First-principles data

formula, symmetry, case, theory, remark, surface energy [J/m2]
CoFeNi3, "Cmcm, no. 63", "(001) facet, 5.2 Å slab", r2SCAN, -, 2.58
PbSSnTe, "Cm, no. 8", "(010) facet, 6.4 Å slab", PBEsol, -, 0.43
ordered In0.5Ga0.5As, "Pmc21, no. 26", "(010) facet, 21.6 Å slab", r²SCAN+D3(BJ), -, 0.70
YScN2, C2/m, "(010) surface, 14.9 Å film", PET-MAD-S 1.6 (machine-learned potential), -, 2.40
Cu2MnNi, "I-4m2, no. 119", "(100) facet, 3.6 Å slab", r2SCAN, -, 1.86
Cu2MgPdSc4, "R-3m, no. 166", "(11-20) facet, 11.7 Å slab", PET-OMAD-S (machine-learned potential), -, 1.15
Ti2TaGe, P4/mmm, "(110) surface, 11.7 Å film", r²SCAN+SOC, -, 1.92
La5SnTe4, I4/m, "(110) surface, 14.4 Å film", HSE06, doubtful: it includes the strain energy of another functional's geometry, 0.57